Simulation summary

[r2SCAN] La2Ni3In5 (Cmc21, No. 36): La 5d orbital occupancy per atom = 2.3, occupied La 5d band center relative to the Fermi level = -2.33 eV, La 4f orbital occupancy per atom = 0.2, occupied La 4f band center relative to the Fermi level = -1.37 eV, Ni 3d orbital occupancy per atom = 8.9, occupied Ni 3d band center relative to the Fermi level = -1.56 eV
[r2SCAN] ordered HfGa0.5Al0.5 (Amm2, No. 38): Al 3p orbital occupancy per atom = 2.2, occupied Al 3p band center relative to the Fermi level = -3.00 eV
[r2SCAN+U] modified spinel Co2SiO4: Co 3d orbital occupancy per atom = 7.2, normalized first moment of the occupied Co 3d projected density of states about the VBM = -2.78 eV, Si 3p orbital occupancy per atom = 0.9, normalized first moment of the occupied Si 3p projected density of states about the VBM = -5.85 eV, O 2p orbital occupancy per atom = 5.2, normalized first moment of the occupied O 2p projected density of states about the VBM = -4.10 eV
[r2SCAN+rVV10] ordered W0.25Mo0.75Se2 (P-6m2, No. 187): W 5d orbital occupancy per atom = 5.0, normalized first moment of the occupied W 5d projected density of states about the VBM = -3.14 eV, Mo 4d orbital occupancy per atom = 5.2, normalized first moment of the occupied Mo 4d projected density of states about the VBM = -3.04 eV, Se 4p orbital occupancy per atom = 4.2, normalized first moment of the occupied Se 4p projected density of states about the VBM = -3.59 eV
[r2SCAN+rVV10] C4H5N2O3P (P21/c, No. 14): C 2p orbital occupancy per atom = 2.8, normalized first moment of the occupied C 2p projected density of states about the VBM = -5.20 eV, H 1s orbital occupancy per atom = 0.6, normalized first moment of the occupied H 1s projected density of states about the VBM = -6.43 eV, P 3p orbital occupancy per atom = 1.4, normalized first moment of the occupied P 3p projected density of states about the VBM = -5.98 eV
[r2SCAN+rVV10] CdZnTe2 (P3m1): Te 5p orbital occupancy per atom = 5.1, normalized first moment of the occupied Te 5p projected density of states about the VBM = -2.32 eV
[r2SCAN] Sc2Ru2Ga (P4/mbm): Ga 4p orbital occupancy per atom = 2.3, occupied Ga 4p band center relative to the Fermi level = -3.09 eV
[r2SCAN] BiCoS (P213, No. 198): S 3p orbital occupancy per atom = 4.6, normalized first moment of the occupied S 3p projected density of states about the VBM = -4.27 eV